Computed values

According to RPBE//rev-vdW-DF2, the reaction Rh(EtCp)(chd)* → Rh(chd)* + (EtCp)* on Rh(211) precovered with 7.3 CO per nm² (1.78 nm² cell, chd: 1,3-cyclohexadiene) (remark: the barrier may be far too high, as the path may not begin at the reactant's lowest pose; a lower path may have been missed; the reactant is unbound in this method, so this means little) has an activation barrier from the adsorbed reactant of 2.52 eV.